Computed values

Within r²SCAN+rVV10, a 6-layer stack of WSe2 in AbA BcB AbA BcB CaC BcB stacking (sites lettered from the bottom, anions in capitals) (remark: not checked against measurements) is found to have a mean electrostatic potential at layer 2's atoms minus layer 1's (from the bottom) of -38.9 mV, an electron transfer upward from layer 1 to layer 2 of 1.37 ×10¹² cm⁻², a mean electrostatic potential at layer 3's atoms minus layer 2's (from the bottom) of 47.3 mV, an electron transfer upward from layer 2 to layer 3 of -1.50 ×10¹² cm⁻², a mean electrostatic potential at layer 4's atoms minus layer 3's (from the bottom) of -48.4 mV and an electron transfer upward from layer 3 to layer 4 of 1.49 ×10¹² cm⁻².